1. monoclinic ZnTiTe4 (P2/m, no. 10): r2SCAN+SOC (remark: doubtful: it includes the strain energy of another functional's geometry) formation energy per atom -0.4 eV atom⁻¹
2. Ga4TeSeS2 (P3m1), Sb substituting for Se, 1 in 4: PET-OMat-S (machine-learned potential) (remark: doubtful: it includes the strain energy of another functional's geometry) substitutional energy 1.9 eV
3. rhombohedral ordered In1.5Al0.5O3 (R3, no. 146), neutral Va_{O} center (site 1 of 2), 40-atom simulation cell, with respect to the elemental phases: DFT (PBE) defect formation energy 3.5 eV
4. monoclinic ordered In0.5Ga0.5Sb (Cm, no. 8), neutral Va_{In} center (10-fold site), 32-atom simulation cell, with respect to the elemental phases: DFT (r2SCAN) (remark: doubtful: it includes the strain energy of another functional's geometry) defect formation energy 0.5 eV
5. GeSc2Se4 (I-4m2): PET-OMAD-S (machine-learned potential) formation energy per atom -1.2 eV atom⁻¹
6. tetragonal Mg2AsH (P4/mmm, no. 123), neutral Va_{As} center, 32 atoms/cell: DFT (PBEsol) mean density of states in a window of roughly ±0.4 eV centred on E_F 0.124 states/eV per atom
7. orthorhombic SnCuAg2 (Pmmn, no. 59): DFT (PBE) calculated band gap 0.0 eV
8. trigonal YLaO3 (P3m1, no. 156), neutral Va_{Y} center, 30 atoms/cell: DFT (PBE) net μ_spin per cell 3 μB, maximum site-projected spin moment 0.575 μB
9. rhombohedral ZnSiPAs (11-20) surface (R3m, no. 160), 3.9 Å thick: PBE+D3 CBM depth below vacuum 4.4 eV
10. orthorhombic Ga3P2Sb (010) surface (Imm2, no. 44), 12.2 Å thick: RPBE CBM depth below vacuum 3.7 eV
11. monoclinic Al6N4AsP (Cm, no. 8): MACE-MPA-0 (machine-learned potential) isotropic shear modulus μ (Hill approximation) 68.83 GPa, Young's modulus E in the Hill approximation 178.2 GPa, max. Γ phonon freq. (computed cell) 609.9 1/cm, enthalpy of mixing ΔH_mix from the Imm2 end members Al3N2P and Al3N2As 3.189 meV/atom, Hill-averaged Poisson ratio 0.295, H_V (empirical estimate) 10.39 GPa
12. hexagonal MoB2 (P63/mmc, no. 194): DFT (LDA) mean density of states in a window of roughly ±0.2 eV centred on E_F 0.200 states/eV per atom
13. NiAs-type PtSb (P63/mmc), (10-10) surface, 14.6 Å film: WC calculated band gap 0.0 eV [experiment: bulk PtSb (B8_1, P63/mmc): band gap 0 eV (a metal, no gap)]
14. rhombohedral Al2GaScO6 (R3, no. 146), neutral H_{i} center, 40 atoms/cell: DFT (LDA) calculated widest band gap in the vicinity of the Fermi level 3.585 eV, calculated highest occupied to lowest unoccupied eigenvalue gap 0.085 eV
15. trigonal AlGa2PSb2 (11-20) surface (P3m1, no. 156), 6.3 Å thick: RPBE CBM depth below vacuum 4.7 eV
16. zinc-blende FeN (F-43m), (110) surface, 7.5 Å film: PET-OMat-S (machine-learned potential) surface energy σ 1.4 J m-2
17. monoclinic NbTaPdS6 (Cm, no. 8), free-standing 2D crystal, number of layers: 2: PBE+D3(BJ) ⟨d_NN⟩ 2.402 Å, distance between the outermost atomic planes 9.394 Å, average layer spacing d_avg 5.733 Å
18. h-Al2Ti (010) surface, 18.1 Å thick: EAM (force field) surface energy σ 1.1 J m-2
19. Cd2SSe (P4/mmm), (110) surface, 8.3 Å film: DFT (LDA) E_vac − E_F 5.4 eV
20. monoclinic ordered Cs0.5Rb0.5LaSi4 (C2, no. 5): DFT (PBEsol) mean density of states in a window of roughly ±0.4 eV centred on E_F 0.307 states/eV per atom, enthalpy of mixing ΔH_mix from the C2221 end members CsLaSi4 and RbLaSi4 2.757 meV/atom
21. polar corundum FeGaO3: DFT (PBEsol) (remark: not the ground state) theoretical density 5.779 g cm⁻³, ⟨d_NN⟩ 1.933 Å, cell length a 5.046 Å, lattice parameter c 13.57 Å, mean bond length at the Fe site for 6-fold coordination 2.052 Å, mean bond length at the Ga site for 6-fold coordination 2.004 Å [experiment: FeGaO3 (Pna21): density 5330 kg/m³]
22. monoclinic Nb2YLaO8 (C2, no. 5), Zr_{Nb} center (site 2 of 2), 10% Zr substitution: DFT (PBEsol) (remark: doubtful: the moment doesn't fit the electron count, so bands are partly filled on this k-mesh) net μ_spin per cell 0.893 μB, maximum site-projected spin moment 0.121 μB
23. trigonal ordered CdSe0.5Te0.5 (11-20) surface (P3m1, no. 156), 6.8 Å thick: PET-OMat-S (machine-learned potential) surface energy σ 0.2 J m-2
24. monoclinic ordered SnS1.5Se0.5 (C2/m, no. 12), free-standing 2D crystal, number of layers: 2: DFT (LDA) E_vac − E_VBM 6.4 eV
25. Li2PdIn (F-43m): LDA (VWN) mean density of states in a window of roughly ±0.2 eV centred on E_F 0.371 states/eV per atom, mean carrier speed at the Fermi energy 8.800 10⁵ m/s
26. trigonal Cu2Mn (0001) surface (P-3m1, no. 164), 18.7 Å thick: DFT (PBE) (remark: doubtful) mean density of states in a window of roughly ±0.2 eV centred on E_F 1.222 states/eV per atom
27. monoclinic ordered In0.25Al0.5Ga0.25As0.75Sb0.25 (010) surface (Cm, no. 8), 10.4 Å thick: DFT (r2SCAN) calculated band gap 1.1 eV
28. wurtzite AlN (P63mc), (10-10) surface, 16.2 Å film: DFT (PBEsol) CBM depth below vacuum 2.9 eV [experiment: AlN (P63mc): electron affinity 1.9 eV]
29. monoclinic ordered AlSb0.2P0.2As0.6 (Cm, no. 8): PW91 (remark: doubtful: it includes the strain energy of another functional's geometry) formation energy per atom -0.5 eV atom⁻¹
30. trigonal Ti3GaBe2 (P-3m1, no. 164): DFT (PBEsol) cell length a 4.228 Å, lattice parameter c 5.193 Å, theoretical density 4.780 g cm⁻³, ⟨d_NN⟩ 2.552 Å, shortest interatomic distance 2.531 Å
31. monoclinic ordered Ta1.5Nb1.5CN2 (Pm, no. 6): PET-OMat-S (machine-learned potential) isotropic shear modulus μ (Hill approximation) 159.1 GPa, Young's modulus E in the Hill approximation 402.0 GPa, Hill-averaged Poisson ratio 0.263
32. orthorhombic NiZrGe2 (100) surface (Pmn21, no. 31), 5.9 Å thick: RPBE mean density of states in a window of roughly ±0.2 eV centred on E_F 0.669 states/eV per atom